Computed values

compound  symmetry  functional  result
orthorhombic Sr-Sc-Pt-Ga compound SrScPt2Ga4  Amm2, #38  DFT-r2SCAN  elastic tensor component C44 30.8 GPa; elastic tensor component C55 44.3 GPa; elastic tensor component C66 72.0 GPa
K3Ag3HgBr8  R-3m  r²SCAN+rVV10  Br 4p electron count per atom (filled states) 5.6; barycentre of the filled part of the Br 4p band referenced to the valence band edge E_v -2.10 eV
C10H12CuN2O8S2  P21/c  r²SCAN+rVV10  V_zz(N) -5.54 ×10²¹ V/m²; η of the EFG at N 0.04; modulus of the nitrogen nuclear quadrupole coupling e²Qq/h 2.74 MHz; highest nuclear quadrupole resonance frequency of nitrogen 2.08 MHz; V_zz(Cu) -12.1 ×10²¹ V/m²; η of the EFG at Cu 0.05
orthorhombic Sr3TeO4I2  Amm2, #38  DFT-r2SCAN  NN Te–O separation 2.00 Å; NN Sr–O separation 2.44 Å; NN Sr–I separation 3.50 Å